Simulation summary

Formula & Space group & System & Theory & Remark & Highest zone-center phonon [cm-1] \\
\hline
rhombohedral Zn3CdTe4 & R3m, #160 & - & GGA-PBEsol & without LO-TO splitting & 193 \\
rhombohedral HgPb3Se2Te2 & R3m, #160 & - & DFT-LDA & without LO-TO splitting & 135 \\
cubic PdV3N & Pm-3m, #221 & - & PET-OMAD-S (machine-learned potential) & without LO-TO splitting & 730 \\
tetragonal CdNi6Nb & P4/mmm, #123 & - & r²SCAN & without LO-TO splitting & 268 \\
tetragonal Co3Fe2Mn & P4/mmm, #123 & (110) in-plane biaxial strain of +2.4%, no out-of-plane cell relaxation & GGA-PBEsol & without LO-TO splitting & 284 \\
SrPdP & P63/mmc & - & HSE03+SOC & without LO-TO splitting & 305 \\
TbCo2B2 & I4/mmm & - & GGA-PBEsol & not the ground state; without LO-TO splitting & 606 \\
trigonal Mo3W2Nb4 & P-3m1, #164 & - & GGA-PBEsol & without LO-TO splitting & 248 \\
monoclinic Al2Ga4N4SbP & Cm, #8 & (100) plane strained biaxially by -1.5% & PET-OMat-S (machine-learned potential) & without LO-TO splitting & 681 \\
tetragonal Cu2ScInO2Te2 & P4mm, #99 & - & SevenNet-l3i5 (machine-learned potential) & without LO-TO splitting & 481 \\
ScMgPt2Al & I-4m2 & - & r²SCAN & without LO-TO splitting & 407 \\
trigonal AlIn5P4As2 & P3m1, #156 & (0001) plane strained biaxially by +2.4% & GFN1-xTB (tight binding) & without LO-TO splitting & 398 \\
orthorhombic InYTe2 & Amm2, #38 & - & r²SCAN & without LO-TO splitting & 169 \\
monoclinic Al7Co & P2/m, #10 & - & GGA-PBEsol & without LO-TO splitting & 413 \\
Na2HgSe2 & I4/mmm & +1.6% biaxial strain in the (001) plane, other dimensions held & GGA-PBEsol & without LO-TO splitting & 256 \\
orthorhombic CuIrZr & Cmcm, #63 & - & HSE & without LO-TO splitting & 233 \\